At the optB88-vdW//rev-vdW-DF2 level, RuO(cymene) adsorbed on Ru(10-15) precovered with 8.9 O per nm² (1.69 nm² cell, cymene: p-cymene) (remark: the same calculation in rev-vdW-DF2 missed its lab check on clean surfaces; the layer rearranges into a higher form than its reference, and a lower one may exist; a bond is so stretched that an adsorbate may be little more than its pieces; the layer has a lower arrangement that the search missed; the search may have missed a lower arrangement of the layer; it binds differently on the clean surface) shows an E_ads − E_ads(clean surface), positive if weaker of 1.25 eV.
According to optB88-vdW//rev-vdW-DF2, (CH3)3CNH2 on CO-precovered Mo(110) (10.7 CO/nm²) (1.12 nm² cell) (remark: the same calculation in rev-vdW-DF2 missed its lab check on clean surfaces; it binds differently on the clean surface) has an E_ads − E_ads(clean surface), positive if weaker of 0.89 eV.
At the r2SCAN+rVV10//rev-vdW-DF2 level, SiH3SiH2 on Me-amd-precovered Ni/Si-terminated NiSi(111) (1.9 Me-amd/nm²) (1.54 nm² cell, Me-amd: N,N'-dimethylacetamidinate) (remark: the same calculation in rev-vdW-DF2 missed its lab check on clean surfaces; the layer rearranges into a higher form than its reference, and a lower one may exist; the search may have missed a lower arrangement of the layer; the clean surface's cell may differ in width) shows an E_ads − E_ads(clean surface), positive if weaker of 0.21 eV.
At the RPBE//rev-vdW-DF2 level, Al(C2H5)3 on Al/Ni-terminated NiAl(110) + 2.4 dmap/nm² precoverage (1.64 nm² cell, dmap: 1-dimethylamino-2-propoxide) (remark: the same calculation in rev-vdW-DF2 missed its lab check on clean surfaces; it may split as it lands; the layer has a lower arrangement that the search missed; the clean surface's cell may differ in width; it binds differently on the clean surface) shows an E_ads − E_ads(clean surface), positive if weaker of 0.21 eV.
According to optB88-vdW//rev-vdW-DF2, atomic O adsorbed on Rh(111) precovered with 1.3 hfac per nm² (1.57 nm² cell, hfac: hexafluoroacetylacetonate) (remark: the same calculation in rev-vdW-DF2 missed its lab check on clean surfaces; the clean surface's cell may differ in width) has an E_ads − E_ads(clean surface), positive if weaker of 0.04 eV.
According to optB88-vdW//rev-vdW-DF2, SiH3N(CH3)2 on the Si-terminated tetragonal WSi2(112) surface at an initial W coverage of 18.5 atoms/nm² (1.24 nm² cell) (remark: the same calculation in rev-vdW-DF2 missed its lab check on clean surfaces; a pose with a barely broken bond is lower; an adsorbed state may be short-lived; it may split as it lands; the layer is metastable; it binds differently on the clean surface) has an E_ads − E_ads(clean surface), positive if weaker of -2.45 eV.
According to rev-vdW-DF2, AlH(CH3)2 adsorbed on Al/Co-terminated CoAl(110) precovered with 6.6 CH3 per nm² (0.91 nm² cell) (remark: this method missed its lab check on clean surfaces; the layer rearranges into a higher form than its reference, and a lower one may exist; an adsorbed state may be short-lived; it may split as it lands) has an E_ads − E_ads(clean surface), positive if weaker of 0.80 eV.
According to r2SCAN+rVV10//rev-vdW-DF2, adsorbed CH3 on the mixed Co/Si-terminated (100) surface of CoSi with an ethylcyclopentadienyl (EtCp) precoverage of 1.9 per nm² (1.56 nm² cell) (remark: the same calculation in rev-vdW-DF2 missed its lab check on clean surfaces; the slab's lower magnetic state isn't used; the clean surface's cell may differ in width) has an E_ads − E_ads(clean surface), positive if weaker of 0.10 eV.
According to r2SCAN+rVV10//rev-vdW-DF2, MoBr4 adsorbed on Si-terminated tetragonal MoSi2(112) precovered with 8.1 Cl per nm² (1.24 nm² cell) (remark: the same calculation in rev-vdW-DF2 missed its lab check on clean surfaces; the surface itself rearranges; it may split as it lands; the layer has a lower arrangement that the search missed; may include a further rebuilding of the surface; it binds differently on the clean surface) has an E_ads − E_ads(clean surface), positive if weaker of 2.56 eV.
According to RPBE//rev-vdW-DF2, MoF6 on Mo3Si(110) with Si termination and an Mo precoverage of 17.7 per nm² (1.35 nm² cell) (remark: the same calculation in rev-vdW-DF2 missed its lab check on clean surfaces; it may split as it lands; it binds differently on the clean surface) has an E_ads − E_ads(clean surface), positive if weaker of -2.80 eV.
According to rev-vdW-DF2, atomic I adsorbed on Si-terminated CoSi2(111) precovered with 3.4 (EtCp) per nm² (1.49 nm² cell) (remark: this method missed its lab check on clean surfaces; the layer has a lower arrangement that the search missed; the clean surface's cell may differ in width) has an E_ads − E_ads(clean surface), positive if weaker of 0.18 eV.
At the RPBE//rev-vdW-DF2 level, CH3CH2O adsorbed on an Ir(111) slab already carrying 2.5 Me-amd per nm² (1.61 nm² cell, Me-amd: N,N'-dimethylacetamidinate) (remark: the same calculation in rev-vdW-DF2 missed its lab check on clean surfaces; the clean surface's cell may differ in width) shows an E_ads − E_ads(clean surface), positive if weaker of 0.18 eV.
According to RPBE//rev-vdW-DF2, the SiH2I adsorbate on a C54-type TiSi2(111) slab with Si termination and 1.7 preadsorbed C6H6 per nm² (1.82 nm² cell) (remark: the same calculation in rev-vdW-DF2 missed its lab check on clean surfaces; the clean surface's cell may differ in width) has an E_ads − E_ads(clean surface), positive if weaker of -0.04 eV.
At the r2SCAN+rVV10//rev-vdW-DF2 level, SiH3SiH2 adsorbed on silicon-terminated TaSi2(10-12) after deposition of 11.8 at./nm² of silicon (1.53 nm² cell) (remark: the same calculation in rev-vdW-DF2 missed its lab check on clean surfaces; the clean surface was searched harder than the layer) shows an E_ads − E_ads(clean surface), positive if weaker of 0.46 eV.
At the r2SCAN+rVV10//rev-vdW-DF2 level, Al(CH3CH(CH2)CH3)3 adsorbed on Al/Sc-terminated Al3Sc(111) precovered with 3.4 N(CH3)2 per nm² (2.03 nm² cell) (remark: the same calculation in rev-vdW-DF2 missed its lab check on clean surfaces; it binds differently on the clean surface) shows an E_ads − E_ads(clean surface), positive if weaker of 1.11 eV.
At the rev-vdW-DF2 level, Pt(CH3)2(CO)2 adsorbed on Si-terminated PtSi(011) (axes b < a < c) precovered with 3.8 CH3 per nm² (1.58 nm² cell) (remark: this method missed its lab check on clean surfaces; it may split as it lands) shows an E_ads − E_ads(clean surface), positive if weaker of 0.09 eV.